Computed values

Within one-shot HSE06 on r²SCAN+rVV10 orbitals and geometries, a slab model of the orthorhombic Pca21 HfO2 (011) surface (free-standing, 8 cation layers) (polar axis c, at -1.5% biaxial strain, bare, faces named by its polarization as cut) (remark: not checked against measurements; the film left that phase as it relaxed, and what it became depends on the search; the k-mesh can miss a band edge) is found to have an ionization potential of the positively poled surface of 6.81 eV, an E_vac − E_VBM at the negative polar surface of 6.81 eV, an electron affinity of the positive polar surface of 1.33 eV, an electron affinity (negative polarization face) of 1.33 eV and a theoretical Eg (counting any surface states) of 5.47 eV.

a freestanding (010)-oriented antipolar Pbca Hf0.5Zr0.5O2 thin film with a thickness of 4 cation layers (indexed on a 10.0 × 5.2 × 5.1 Å cell, Hf and Zr in alternate planes, bare) was studied in r²SCAN+rVV10 (remark: the same calculation in HSE06 missed its lab check; the k-mesh can miss a band edge), where its mean bulk-based ionization potential (IP) of the top and bottom surfaces equals 9.02 eV.

Within r²SCAN+rVV10, an isolated AlN(11-20) slab of 3 cation planes built from the P6_3mc wurtzite phase (bare) (remark: the same calculation in HSE06 missed its lab check; the k-mesh can miss a band edge) is found to have a mean bulk-based ionization potential (IP) of the top and bottom surfaces of 5.97 eV.

Within r²SCAN+rVV10, an isolated ZnO(10-10) slab of 6 cation planes built from the P6_3mc wurtzite phase (2×1 cell, with 2 × (O replaced by 2 F) on each face per 34 Å² cell) (remark: the same calculation in HSE06 missed its lab check; the k-mesh can miss a band edge) is found to have a mean bulk-based ionization potential (IP) of the top and bottom surfaces of 7.95 eV.

Within one-shot HSE06 on r²SCAN+rVV10 orbitals and geometries, an m-ZrO2 (110) slab in vacuum (P21/c, 5 cation layers) (bare) (remark: not checked against measurements; the k-mesh can miss a band edge) is found to have an ionisation potential referenced to the higher of the two faces' vacuum levels of 6.41 eV, an IE (lower-E_vac face) of 6.38 eV, an EEA on the high-vacuum-level side of the film of 1.48 eV, an electron affinity (EA) on the lower-vacuum-level side of 1.45 eV and a theoretical Eg (counting any surface states) of 4.93 eV.

Within one-shot HSE06 on r²SCAN+rVV10 orbitals and geometries, a freestanding (001) film of orthorhombic TiO2 (brookite, space group Pbca) with a thickness of 5 cation layers (indexed on a 9.2 × 5.4 × 5.1 Å cell, bare) (remark: not checked against measurements; the k-mesh can miss a band edge) is found to have an average ionization potential of the two surfaces of 8.25 eV.

an m-ZrO2 (-111) slab in vacuum (P21/c, 6 cation layers) (bare, doped with 2 Al for Zr and 1 O vacancy per 44 Å² cell, dopants in the middle layers) was studied in r²SCAN+rVV10 (remark: not checked against measurements; the doped film is only metastable; the k-mesh can miss a band edge), where its ionisation potential referenced to the higher of the two faces' vacuum levels equals 6.87 eV, its IE (lower-E_vac face) equals 6.83 eV, its EEA on the high-vacuum-level side of the film equals 2.85 eV, its electron affinity (EA) on the lower-vacuum-level side equals 2.80 eV and its theoretical Eg (counting any surface states) equals 4.02 eV.

an isolated GaN(11-20) slab of 11 cation planes built from the P6_3mc wurtzite phase (bare) was studied in one-shot HSE06 on r²SCAN+rVV10 orbitals and geometries (remark: not checked against measurements; the k-mesh can miss a band edge), where its average ionization potential of the two surfaces equals 6.66 eV, its Eea averaged over the two sides equals 3.60 eV and its theoretical Eg (counting any surface states) equals 3.06 eV.

a free-standing α-Al2O3(11-20) thin film (corundum, R-3c, 6 cation layers) (indexed on a 4.8 × 4.8 × 13.0 Å cell, with 1 H2O taken up on each face per 36 Å² cell) was studied in one-shot HSE06 on r²SCAN+rVV10 orbitals and geometries (remark: not checked against measurements; sensitive to the arrangement of H; the k-mesh can miss a band edge), where its average ionization potential of the two surfaces equals 7.38 eV, its Eea averaged over the two sides equals 1.48 eV and its theoretical Eg (counting any surface states) equals 5.90 eV.

Within r²SCAN+rVV10, a free-standing (101) film of 6 cation layers cut from rutile (P42/mnm) SnO2 (with 3 HF taken up on each face per 27 Å² cell) (remark: the same calculation in HSE06 missed its lab check; some molecules are loosely bound and turn easily; sensitive to the arrangement of H; the k-mesh can miss a band edge) is found to have a mean bulk-based ionization potential (IP) of the top and bottom surfaces of 8.85 eV.

a free-standing β-Ga2O3 (100) slab (C2/m phase) with 6 cation layers (indexed on a 12.2 × 3.0 × 5.8 Å cell, bare) was studied in one-shot HSE06 on r²SCAN+rVV10 orbitals and geometries (remark: not checked against measurements; the k-mesh can miss a band edge), where its average ionization potential of the two surfaces equals 8.18 eV, its Eea averaged over the two sides equals 4.13 eV and its theoretical Eg (counting any surface states) equals 4.05 eV.

an unsupported 4-cation-layer slab model of the rutile (P42/mnm) GeO2 (110) surface (at +2% biaxial strain, bare) was studied in one-shot HSE06 on r²SCAN+rVV10 orbitals and geometries (remark: not checked against measurements; the k-mesh can miss a band edge), where its average ionization potential of the two surfaces equals 9.06 eV, its Eea averaged over the two sides equals 6.09 eV and its theoretical Eg (counting any surface states) equals 2.97 eV.